DFT results

K₂AcSbS₄ [P2/m] was studied in mBEEF (remark: doubtful), where its directionally averaged hole effective mass (harmonic mean) equals 1.263 m_e. BTe [P-3m1] was studied in HSE06+D3, where its lattice constant a equals 3.548 Å, its c-axis length equals 7.792 Å, its calculated density equals 5.413 g cm⁻³ and its mean NN distance equals 1.982 Å. LaTi₂Al₄ [I4/mmm] was studied in MACE-MPA-0 (machine-learned potential), where its atomic volume equals 19 Å³/atom. LaAgInGa₂ [C2] was studied in r2SCAN meta-GGA, where its lattice constant a equals 6.203 Å, its unit-cell edge length b equals 11.48 Å, its c-axis length equals 4.372 Å, its calculated density equals 7.484 g cm⁻³, its mean NN distance equals 2.739 Å and its mean interatomic distance between silver and its 5 nearest neighbouring atoms equals 2.660 Å.